Task: estimate the GLLB-SC result for ZrGeSi2O8 in No. 143 (P = 2 GPa) (remark: doubtful).
Answer: harmonic average of the effective mass of holes over crystal directions 3.393 m_e

Q: What does GGA-PBEsol give for GaAl5N3P3 in Cm (+1% biaxial strain in the (001) plane, other dimensions held) (remark: doubtful)?
A: The harmonic average of the effective mass of holes over crystal directions is 0.417 m_e.

Q: What does GGA-PBE give for anhydrous magnesium chloride (MgCl2) in No. 136?
A: The harmonic average of the effective mass of holes over crystal directions is 1.587 m_e.

Q: What does r²SCAN give for LaLuAl2O6 in No. 164 (+0.75% (11-20) biaxial strain)?
A: The harmonic average of the effective mass of holes over crystal directions is 1.988 m_e, the E_strain is 0.847 meV per atom and the half-trace of the in-plane stress tensor (compression negative) is 1.641 GPa.

Q: What does r²SCAN give for BaSrHf2O6 in Fm-3m (remark: doubtful: the cell's symmetry or starting geometry may have kept it from a lower structure)?
A: The harmonic average of the effective mass of holes over crystal directions is 1.293 m_e.

Task: estimate the r²SCAN result for cubic barium titanium oxide in No. 221 (remark: doubtful).
Answer: harmonic average of the effective mass of holes over crystal directions 1.146 m_e

Q: What does GGA-PBEsol give for In6GaAlN8 in P3m1 (-1.5% uniaxial strain along [0001])?
A: The harmonic average of the effective mass of holes over crystal directions is 0.159 m_e, the E_strain is 2.187 meV per atom and the uniaxial tensile stress (negative in compression) is -3.131 GPa.